ruthenium chromium arsenide (RuCrAs2) (Pmc21, no. 26), constrained to the RuCrP2 lattice by PBEsol+DMFT -> long-time d-shell moment in the paramagnet (maximum over sites) 0.625 Bohr magnetons, largest unscreened (instantaneous) d-shell local moment 1.983 Bohr magnetons, quasiparticle mass enhancement factor m*/m_b 1.533
potassium silver fluoride (K2AgF3) (P-3m1, no. 164) by HSE -> calculated VBM–CBM gap 4.09 eV
OsS2Cl12 (C2/m), on the lattice of OsS2Br12 by HSE (remark: doubtful: the result may have an error that comes from the set-up or the analysis) -> highest spin magnetic moment among all atomic sites 1.415 Bohr magnetons
RbKH2S2O6 (P1, no. 1), under uniaxial strain of -1.5% in the [001] direction by PBEsol+D3 -> calculated VBM–CBM gap 4.83 eV
Mn-Pt-Co compound MnPt5Co6 (Cmmm, no. 65) by r²SCAN (remark: doubtful: it includes the strain energy of another functional's geometry) -> ΔH_f -0.14 eV/atom
PtAu4Cu3 (Pmmm) by DFT-LDA (remark: doubtful: it includes the strain energy of another functional's geometry) -> ΔH_f -0.01 eV/atom
SrTl2Se2O8 (R-3m, no. 166) by vdW-DF-cx (remark: doubtful) -> hole effective mass (harmonic mean over directions) 2.501 m_e
PbTaNbV2O11 (R3m), -2% biaxial strain in the (0001) plane by HSE -> calculated VBM–CBM gap 3.83 eV